First-principles data

fluorite calcium difluoride, Sn_Ca–V_Ca complex, lowest-energy state along the hop path | DFT-HSE06 (remark: a rival form or path lies close; not checked against measurements) | Ω_rel at q = 0: 2.3 Å³
w-aluminium nitride, Sc_Al–V_N complex, lowest-energy structure taken separately for each charge | DD-r2SCAN (remark: not checked against measurements) | V_rel (q = +1, E_F = VBM): 4.6 Å³ | V_rel (q = +1, E_F = CBM): 11.6 Å³ | dE_f/dε_∥ ((001) biaxial strain, tension positive, charge state +1, E_F = E_VBM): -56 meV/% | minimum ∂E_form/∂ε over orientations, uniaxial tension along [100] with lateral relaxation, charge state +1, Fermi level at E_v: -30 meV/% | upper limit over orientations of the formation energy vs. tensile strain slope, uniaxial stress along [100], charge +1, Fermi energy at the valence band edge: 1 meV/%
α-Al2O3 [R-3c], C on O's site next to interstitial Cu, in its lowest form at each charge | DD-r2SCAN (remark: not checked against measurements) | Ω_rel at q = 0: 15.5 Å³
Ge [Fd-3m], interstitial Ge at the perfect screw dislocation, Burgers vector 1/2⟨110⟩, line along ⟨110⟩, core structure: glide set, reconstructed with a double period, one defect per 16.1 Å of line | DFT-r2SCAN | relaxation volume Ω_rel in the bulk for charge state 0: 23.7 Å³